crystal, space group, functional, remark, energy of mixing from MgZn2As2 and MgZn2Sb2 in the P-3m1 structure [meV/atom]
Mg2Zn4SbAs3, Cm, HSE06, doubtful: it includes the strain energy of another functional's geometry, 18.30